{"compound": "interstitial H near the interface of SiO2 on 4H-SiC(1-100)", "system": "2.9 Å into the 4H-SiC from interface 1, bonded to 1 C + 1 Si at charge +1, bonded to 3 Si at charge -1", "method": "HISS", "remark": "one site in one model; a metastable level in HSE06; its depth differs with its charge; the same calculation in HSE06 missed its lab check", "0/-1 CTL referenced to the 4H-SiC VBM [eV]": 1.73}